First-principles data

At the DFT (LDA) level, Sc3Pt2 (R-3) (compare: structure) shows a DFT-LDA bandgap Eg of 0.00 eV.
At the r2SCAN+D4 level, PH5Cl4 (Cc) shows a net magnetic moment μ of 0.0 Bohr magnetons per atom.
According to DFT (r2SCAN), NaMn2FeO6 (Pmmn) has a net magnetic moment μ of 0.0 Bohr magnetons per atom.
At the DFT (r2SCAN) level, MgMnS2 (Pbcn) shows a formation energy of -1.3 eV atom⁻¹.
According to hybrid DFT (HSE06), RbGaBr3 (Fm-3m) has a calculated VBM–CBM gap of 0.9 eV.
At the r2SCAN with spin-orbit coupling level, Pb2WO5 (C2/m) shows a valence-band-edge spin splitting calculated with r²SCAN of 0.000 meV, a r2SCAN Rashba coefficient αR at the valence band maximum of 0.00 eV Å, a r2SCAN spin splitting at the conduction band minimum of 0.000 meV, a r²SCAN conduction-band-edge Rashba constant of 0.00 eV Å and a r2SCAN VBM valley splitting of 0.000 meV.
According to DFT (r2SCAN), Nb2VGeB4 (P-6m2) has a density of 6.93 g/cc, a decomposition energy ΔEd (compound minus competing phases) of 66 meV per atom, a cohesion energy of 6.45 eV atom⁻¹ and a total density of states (TDOS) at EF of 0.42 per eV per atom.
According to r2SCAN+rVV10, MgBeH3F7 (P3) has a density of 2.32 g/cc, a decomposition energy ΔEd (compound minus competing phases) of 49 meV per atom and a cohesion energy of 4.22 eV atom⁻¹.
According to the RPA on formation and cohesion (on PBEsol's orbitals), ScNbN2 (P6_3/mmc) has a RPA energy of formation ΔEf of -1.75 eV atom⁻¹.
According to DFT (r2SCAN), LaAu5Sb2 (R3) has a modulus of rigidity (G) of 20 GPa and a Young's modulus of elasticity of 55 GPa.
According to DFT (r2SCAN), MgFeGaTe4 (Pm) has a density of 4.80 g/cc, a decomposition energy ΔEd (compound minus competing phases) of 103 meV per atom and a cohesion energy of 3.00 eV atom⁻¹.
At the hybrid DFT (HSE06) level, Zn3FeSe4 (P-4m2) shows a calculated VBM–CBM gap of 2.5 eV.
According to hybrid DFT (HSE06), chalcopyrite ZnGeAs2 (I-42d) has a net magnetic moment μ of 0.0 Bohr magnetons per atom.
According to DFT (r2SCAN), Li4Pt2PbSi (I-42d) has a formation energy of -0.6 eV atom⁻¹.
At the DFT (PBE) level, Li2RhGe (F-43m) shows a calculated VBM–CBM gap of 0.0 eV.
At the r2SCAN+rVV10 level, Cs2Rb7Br9 (Amm2) shows an average volume per atom of 46 Å^3/atom.